According to r2SCAN, Cl incorporated on the S sublattice adjacent to H at an interstitial site in 2H-molybdenum disulfide (2H polytype, at the measured lattice, charge 0, Cs symmetry, atom: the defect's H, with 1 Mo and 1 Cl as neighbours) has a bond angle θ(Mo-H-Cl) of 157 °.